Within r²SCAN, GaAlTe2 (space group P-6m2) is found to have an ε_elec from r2SCAN of 8.26.
Within r2SCAN+rVV10, hexagonal Ba3GaN3 (space group P6_3/m) is found to have an E_form of -0.76 eV per atom.